Within r²SCAN, a (210)-oriented tetragonal dimagnesium plumbide surface (P4$_2$/mnm, No. 136) (remark: perhaps lowered by a distortion) is found to have a surface energy per unit area of 0.3 J/m^2. orthorhombic ordered Mg$_{0.5}$Zn$_{0.5}$Sb$_2$ (F222, No. 22) (temperature: 600, bands: hse06, carriers: holes, doping: 19) was studied in strained cells' stresses (r2SCAN+rVV10), where its P-wave modulus M as provided to AMSET equals 61 GPa.